First-principles data

Compound & System & Theory & Remark & E_diss at 0 K [eV] \\
\hline
gas-phase dissociation NHiPr⁻ → MeCH=NH + CH3⁻ & parent molecule: isopropylaminyl radical & ωB97M-V//ωB97X-D3(BJ) & not checked against measurements & 1.34 \\
gas-phase dissociation Se(OH)(OMe)⁻ → Se(OH)⁻ + OCH3 & - & ωB97M-V//ωB97X-D3(BJ) & not checked against measurements & 1.34 \\
gas-phase dissociation TiMe4⁻ → TiMe3 + CH3⁻ & - & ωB97M-V//ωB97X-D3(BJ) & not checked against measurements & 3.37 \\
F loss from TaFCl2⁺ to give TaCl2⁺ in the gas phase & - & ωB97M-V//ωB97X-D3(BJ) & not checked against measurements & 6.41 \\
the gas-phase dissociation In(MeCp)Me2⁺ → In(MeCp)Me + CH3⁺ & - & ωB97M-V//ωB97X-D3(BJ) & not checked against measurements & 5.15 \\
reaction Fe(CO)3(PH3)⁺(g) → Fe(CO)3⁺(g) + PH3(g) & - & ωB97M-V//ωB97X-D3(BJ) & not checked against measurements; far from the other functionals; a ground state's spin is unsure & 1.24 \\
gas-phase elimination of an atomic fluorine anion from C3F3⁻ to leave CFCCF & parent molecule: trifluoropropargyl radical & ωB97M-V//ωB97X-D3(BJ) & not checked against measurements; a ground state's spin is unsure & 3.44 \\
gas-phase fragmentation of SbOF3⁺ to F⁺ and neutral SbOF2 & - & ωB97M-V//ωB97X-D3(BJ) & not checked against measurements; unsure, as CCSD(T) disagrees & 9.45 \\
gas-phase dissociation GaH(NEtMe)⁺ → Ga(NEtMe)⁺ + H & - & ωB97M-V//ωB97X-D3(BJ) & not checked against measurements & 2.29 \\
gas-phase elimination of an atomic fluorine anion from IF7⁻ to leave IF6 & - & ωB97M-V//ωB97X-D3(BJ) & not checked against measurements; unsure, as CCSD(T) disagrees & 3.01 \\
C⁻ formation from gas-phase CI⁻ by iodine atom loss & - & ωB97M-V//ωB97X-D3(BJ) & not checked against measurements & 2.99 \\
gas-phase dissociation i-C3F7I⁺ → i-C3F7⁺ + I & parent molecule: heptafluoro-2-iodopropane & ωB97M-V//ωB97X-D3(BJ) & not checked against measurements & 1.82 \\